DFT results

Calculations on an MFM capacitor at V = 0 (film: Pca21 Hf0.5Zr0.5O2 (001), both electrodes: Mo (111)) (single-domain ordered-alloy slab with 8 cation planes, bcc molybdenum strained to fit it, atomically abrupt interfaces, polarization measured from the cubic fluorite structure) with LDA on r²SCAN+rVV10 geometries (remark: not checked against measurements; the electrode is strained by up to 6.3%; an electrode reconstructed) yield a normal component of the electric field within the film (negative if directed against the polarisation) of 5.8 MV/cm.

Calculations on a polar Pca2_1 HfO2(001) slab between the Ti faces of two TiN(111) electrodes shorted together (8 cation planes thick, rock-salt TiN strained to fit the film, abrupt single-domain model, polarization counted from cubic fluorite, with 1 O added for each outermost cation at its top interface, polarized away from the top interface) with LDA on r²SCAN+rVV10 geometries (remark: not checked against measurements) yield a normal component of the electric field within the film (negative if directed against the polarisation) of -1.3 MV/cm.

Calculations on an MFM capacitor at V = 0 (film: Pca21 ZrO2 (001), both electrodes: Mo (110)) (film of 8 cation layers, bcc Mo adopting the film's in-plane lattice, abrupt interfaces, one polarization domain, polarization with cubic fluorite as the zero, top-interface outermost cations each with 1/2 O less and 1/2 F more, P oriented toward the top interface) with TASK on r²SCAN+rVV10 geometries (remark: not checked against measurements) yield a normal component of the electric field within the film (negative if directed against the polarisation) of 1.1 MV/cm.

Calculations on an MFM capacitor at V = 0 (film: Pca21 ZrO2 (111), both electrodes: Ru (0001)) (6 cation planes thick, hcp Ru strained to fit the film, abrupt single-domain model, polarization counted from cubic fluorite, with 1/2 H added for each outermost cation at its top interface, polarized away from the top interface) with RPBE on r²SCAN+rVV10 geometries (remark: not checked against measurements) yield a normal component of the electric field within the film (negative if directed against the polarisation) of 0.9 MV/cm.

With PBEsol on r²SCAN+rVV10 geometries, we obtain for a shorted capacitor of polar (Pca21) Hf0.5Zr0.5O2 (001) between Si-ended CoSi2(001) electrodes (8 cation planes thick, ordered alloy, fluorite-type CoSi2 strained to fit the film, abrupt single-domain model, polarization counted from cubic fluorite, with 1/2 O added and 1/2 H added for each outermost cation at its top interface, polarized toward the top interface) (remark: not checked against measurements; the electrode is strained by up to 5.1%; an electrode reconstructed) a normal component of the electric field within the film (negative if directed against the polarisation) of -4.5 MV/cm.

Calculations on a zero-bias junction of w-Zn0.67Mg0.33O(0001) with C-terminated TiC(111) on both sides (8-cation-layer film, minority cations ordered in zigzag chains, rocksalt TiC electrodes strained to the film lattice, monodomain) with PBEsol on r²SCAN+rVV10 geometries (remark: not checked against measurements; the electrode is strained by up to 6.1%; an electrode reconstructed; an interface reacted; a band edge may be pinned at the Fermi level) yield a normal component of the electric field within the film (negative if directed against the polarisation) of -6.0 MV/cm.

Calculations on a shorted capacitor of polar (Pca21) ZrO2 (001) between Cu(111) electrodes (8 cation planes thick, fcc Cu strained to fit the film, abrupt single-domain model, polarization counted from cubic fluorite) with PBEsol on r²SCAN+rVV10 geometries (remark: not checked against measurements) yield a normal component of the electric field within the film (negative if directed against the polarisation) of 3.8 MV/cm.

Calculations on a shorted capacitor of polar (Pca21) Hf0.5Zr0.5O2 (001) on Ti-ended TiN(111) and under Pd(111) (8 cation planes thick, ordered alloy, rock-salt TiN and fcc Pd strained to fit the film, abrupt single-domain model, polarization counted from cubic fluorite, polarized away from the top interface) with r²SCAN+rVV10 (remark: not checked against measurements; the top electrode is strained by up to 5.4%; the film became distorted at an interface) yield a normal component of the electric field within the film (negative if directed against the polarisation) of -9.6 MV/cm.

Calculations on a parallel-plate capacitor of wurtzite-type Al0.86B0.14N(0001) with both Cu(111) plates grounded (film: 8 cation layers, single domain, alloy ordering: zigzag minority-cation chains, electrodes: FCC Cu strained to film, interfaces: abrupt) with LDA on r²SCAN+rVV10 geometries (remark: not checked against measurements; the electrode is strained by up to 6.1%) yield a normal component of the electric field within the film (negative if directed against the polarisation) of -3.5 MV/cm.

Calculations on FE Hf0.5Zr0.5O2(001) (Pca2_1) between Si-terminated MoSi2(001) plates with no voltage across them (8 cation planes thick, ordered alloy, tetragonal MoSi2 strained to fit the film, abrupt single-domain model, polarization counted from cubic fluorite) with RPBE on r²SCAN+rVV10 geometries (remark: not checked against measurements) yield a normal component of the electric field within the film (negative if directed against the polarisation) of 5.4 MV/cm.

With LDA on r²SCAN+rVV10 geometries, we obtain for a RuAl(110)/FE-Hf0.5Zr0.5O2(001) (Pca2_1)/RuAl(110) junction at zero bias (short circuit) (8 cation planes thick, ordered alloy, CsCl-type RuAl strained to fit the film, abrupt single-domain model, polarization counted from cubic fluorite, with 1 O added for each outermost cation at its top interface, polarized toward the top interface) (remark: not checked against measurements) a normal component of the electric field within the film (negative if directed against the polarisation) of -0.2 MV/cm.

With PBEsol on r²SCAN+rVV10 geometries, we obtain for a shorted capacitor of tetragonal (P42/nmc) ZrO2 (100) between O-ended IrO2(100) electrodes (8 cation planes thick, clamped to the polar phase's lattice, pseudocubic indices, fourfold axis in the plane along the polar phase's long axis, rutile IrO2 strained to fit the film, single domain) (remark: not checked against measurements) an out-of-plane E-field magnitude inside the film of 0.0 MV/cm.

With LDA on r²SCAN+rVV10 geometries, we obtain for a Rh(110)/m-HfO2(001) (P21/c)/Rh(110) capacitor under short-circuit boundary conditions (8 cation planes, same lattice as the polar phase, twofold axis a lying along the polar phase's long axis, fcc Rh electrodes strained onto the film, abrupt monodomain) (remark: not checked against measurements) an out-of-plane E-field magnitude inside the film of 0.0 MV/cm.

Calculations on a polar o-phase (Pca21) Hf0.5Zr0.5O2 (111) layer between two grounded Pt (111) contacts (6 cation planes thick, ordered alloy, fcc Pt strained to fit the film, abrupt single-domain model, polarization counted from cubic fluorite, with 1/2 N added for each outermost cation at its top interface, polarized away from the top interface) with RPBE on r²SCAN+rVV10 geometries (remark: not checked against measurements; an electrode reconstructed) yield a normal component of the electric field within the film (negative if directed against the polarisation) of -2.7 MV/cm.

With PBEsol on r²SCAN+rVV10 geometries, we obtain for a zero-bias junction of w-Al0.86B0.14N(0001) with Si-terminated NiSi2(111) on both sides (8 cation planes, ordered alloy with zigzag chains of the minority cation, fluorite-type NiSi2 strained to the film, abrupt single-domain model) (remark: not checked against measurements; the electrode is strained by up to 5.8%; an electrode reconstructed) a normal component of the electric field within the film (negative if directed against the polarisation) of 3.6 MV/cm.

Calculations on an MFM capacitor at V = 0 (film: Pca21 HfO2 (001), both electrodes: W (110)) (film of 8 cation layers, bcc W adopting the film's in-plane lattice, abrupt interfaces, one polarization domain, polarization with cubic fluorite as the zero, top-interface outermost cations each with 1/2 O less and 1/2 N more, P oriented toward the top interface) with PBEsol on r²SCAN+rVV10 geometries (remark: not checked against measurements) yield a normal component of the electric field within the film (negative if directed against the polarisation) of -1.6 MV/cm.

Calculations on a short-circuited MIM structure (insulator: wurtzite Al0.86B0.14N(0001), electrodes: MoSi2(110)) (8 cation planes thick, ordered alloy with zigzag chains of the rarer cation, tetragonal MoSi2 strained to fit the film, abrupt single-domain model) with PBEsol on r²SCAN+rVV10 geometries (remark: not checked against measurements; an electrode reconstructed) yield a normal component of the electric field within the film (negative if directed against the polarisation) of -1.9 MV/cm.

With PBEsol on r²SCAN+rVV10 geometries, we obtain for a polar Pca2_1 HfO2(001) slab between the Zr faces of two ZrB2(0001) electrodes shorted together (monodomain ferroelectric 8 cation layers thick, AlB2-phase ZrB2 strained to be commensurate with it, sharp interfaces, zero of polarization at cubic fluorite) (remark: not checked against measurements) a normal component of the electric field within the film (negative if directed against the polarisation) of -3.5 MV/cm.

With PBEsol in Quantum ESPRESSO on r²SCAN+rVV10 geometries, we obtain for FE ZrO2(001) (Pca2_1) between Si-terminated NiSi2(001) plates with no voltage across them (film thickness 8 cation planes, fluorite-structured NiSi2 strained in-plane to match the film, atomically sharp interfaces, single-domain state, P measured from cubic fluorite) (remark: not checked against measurements; the electrode is strained by up to 5.8%; an electrode reconstructed) a normal component of the electric field within the film (negative if directed against the polarisation) of 0.1 MV/cm.

Calculations on a polar o-phase (Pca21) ZrO2 (111) layer between two grounded Au (111) contacts (monodomain ferroelectric 6 cation layers thick, fcc Au strained to be commensurate with it, sharp interfaces, zero of polarization at cubic fluorite) with TASK on r²SCAN+rVV10 geometries (remark: not checked against measurements; the electrode is strained by up to 6.8%; an electrode reconstructed) yield a normal component of the electric field within the film (negative if directed against the polarisation) of -2.7 MV/cm.

With RPBE on r²SCAN+rVV10 geometries, we obtain for a polar o-phase (Pca21) HfO2(001) capacitor with VO2-terminated SrVO3(001) top and bottom electrodes shorted together (8 cation layers thick, cubic perovskite SrVO3 electrodes strained to the film, abrupt single-domain model, P relative to cubic fluorite) (remark: not checked against measurements; the electrode is strained by up to 7.2%; an electrode reconstructed; sensitive to spin) a normal component of the electric field within the film (negative if directed against the polarisation) of 4.8 MV/cm.

With r²SCAN+rVV10, we obtain for a polar Pca2_1 Hf0.5Zr0.5O2(001) slab between the Ti faces of two TiN(111) electrodes shorted together (8 cation planes thick, ordered alloy, rock-salt TiN strained to fit the film, abrupt single-domain model, polarization counted from cubic fluorite, with W in place of all the outermost cations and 1 O added for each outermost cation at its top interface, polarized away from the top interface) (remark: not checked against measurements; the film became distorted at an interface) a normal component of the electric field within the film (negative if directed against the polarisation) of -10.3 MV/cm.

Calculations on an MFM capacitor at V = 0 (film: Pca21 HfO2 (001), both electrodes: Ta (110)) (8-cation-layer film, bcc-Ta strained to the film lattice, abrupt monodomain model, polarization referenced to the cubic fluorite phase) with PBEsol on r²SCAN+rVV10 geometries (remark: not checked against measurements) yield a normal component of the electric field within the film (negative if directed against the polarisation) of 3.8 MV/cm.

Calculations on an MFM capacitor at V = 0 (film: Pca21 Hf0.5Zr0.5O2 (001), both electrodes: W (110)) (8 cation planes thick, ordered alloy, bcc W strained to fit the film, abrupt single-domain model, polarization counted from cubic fluorite, with 1/2 O added and 1/2 H added for each outermost cation at its top interface, polarized away from the top interface) with TASK on r²SCAN+rVV10 geometries (remark: not checked against measurements) yield a normal component of the electric field within the film (negative if directed against the polarisation) of 2.2 MV/cm.

Calculations on an MFM capacitor at V = 0 (film: Pca21 Hf0.5Zr0.5O2 (111), both electrodes: Ru (0001)) (6 cation planes thick, ordered alloy, hcp Ru strained to fit the film, abrupt single-domain model, polarization counted from cubic fluorite, with V in place of all the outermost cations and 1/2 O added for each outermost cation at its top interface, polarized toward the top interface) with r²SCAN+rVV10 (remark: not checked against measurements; sensitive to spin; the film became distorted at an interface) yield a normal component of the electric field within the film (negative if directed against the polarisation) of 4.9 MV/cm.

Calculations on a parallel-plate capacitor of wurtzite-type Al0.67Sc0.33N(0001) with both Mo(110) plates grounded (8 cation planes thick, ordered alloy with zigzag chains of the rarer cation, bcc Mo strained to fit the film, abrupt single-domain model, with 1/3 N added for each outermost cation at its top interface, polarized away from the top interface) with LDA on r²SCAN+rVV10 geometries (remark: not checked against measurements; an electrode reconstructed) yield a normal component of the electric field within the film (negative if directed against the polarisation) of 1.2 MV/cm.

Calculations on a polar Pca2_1 Hf0.5Zr0.5O2(001) slab between the Ti faces of two TiB2(0001) electrodes shorted together (8 cation planes in the ordered alloy film, lattice mismatch taken up by straining the AlB2-type TiB2, sharp-interface monodomain model, polarization relative to the cubic fluorite parent) with RPBE on r²SCAN+rVV10 geometries (remark: not checked against measurements; a band edge is near the Fermi level in r2SCAN+rVV10, so carriers may spill into the film) yield a normal component of the electric field within the film (negative if directed against the polarisation) of -3.7 MV/cm.

Calculations on a polar o-phase (Pca21) Hf0.5Zr0.5O2 (111) layer between two grounded Rh (111) contacts (6 cation planes thick, ordered alloy, fcc Rh strained to fit the film, abrupt single-domain model, polarization counted from cubic fluorite, with 1 O added for each outermost cation at its top interface, polarized toward the top interface) with PBEsol on r²SCAN+rVV10 geometries (remark: not checked against measurements) yield a normal component of the electric field within the film (negative if directed against the polarisation) of 4.6 MV/cm.

With TASK on r²SCAN+rVV10 geometries, we obtain for a polar Pca2_1 Hf0.5Zr0.5O2(001) slab between the N faces of two ZrN(111) electrodes shorted together (8 cation monolayers, chemically ordered, rocksalt ZrN epitaxially strained to the ferroelectric, atomically sharp interfaces, monodomain, P referenced to the Fm-3m fluorite phase) (remark: not checked against measurements; the electrode is strained by up to 6.7%; an electrode reconstructed) a normal component of the electric field within the film (negative if directed against the polarisation) of 2.9 MV/cm.

Calculations on a shorted capacitor of tetragonal (P4mm) PbZr0.5Ti0.5O3 (001) between Ni(001) electrodes (16 cation planes thick, ending in (Zr,Ti)O2 below and PbO above, ordered alloy, fcc Ni strained to fit the film, single domain, polarized toward the top interface) with PBEsol on r²SCAN+rVV10 geometries (remark: not checked against measurements) yield a normal component of the electric field within the film (negative if directed against the polarisation) of -1.3 MV/cm.

With TASK on r²SCAN+rVV10 geometries, we obtain for a shorted capacitor of wurtzite AlN (0001) between Pt(111) electrodes (8 cation planes thick, fcc Pt strained to fit the film, abrupt single-domain model, with 1/3 N removed and 1/3 O added for each outermost cation at its top interface, polarized away from the top interface) (remark: not checked against measurements; an electrode reconstructed) a normal component of the electric field within the film (negative if directed against the polarisation) of 0.8 MV/cm.

Calculations on an MFM capacitor at V = 0 (film: Pca21 ZrO2 (001), both electrodes: W (110)) (8 cation planes thick, bcc W strained to fit the film, abrupt single-domain model, polarization counted from cubic fluorite, with 1/2 H added for each outermost cation at its top interface, polarized toward the top interface) with TASK on r²SCAN+rVV10 geometries (remark: not checked against measurements) yield a normal component of the electric field within the film (negative if directed against the polarisation) of 0.9 MV/cm.